Q: What does r2SCAN give for triclinic LiCu₂PdCl₆ in P1?
A: The energy above the convex hull is 53 meV/atom, the cohesive energy of the solid is 3.04 eV/atom and the volumetric mass density is 3.51 g cm⁻³.

Task: estimate the r2SCAN result for trigonal Ti₈Ga₄CN₃ in P3̄m1.
Answer: E_form -1.21 eV/atom